CeCoCd (Cmcm); r2SCAN; real relative permittivity (n² − k²) at 633 nm 0.21; imaginary part of the dielectric function at 633 nm 32
Lu2CTe (P63/mmc, no. 194); r2SCAN; real relative permittivity (n² − k²) at 633 nm 9.8; imaginary part of the dielectric function at 633 nm 8.2
RbPtSi (Cmce, no. 64); r2SCAN; real relative permittivity (n² − k²) at 633 nm -3.8; imaginary part of the dielectric function at 633 nm 8.3
WRu4Ga3 (R-3m, no. 166); r2SCAN; real relative permittivity (n² − k²) at 633 nm 22; imaginary part of the dielectric function at 633 nm 22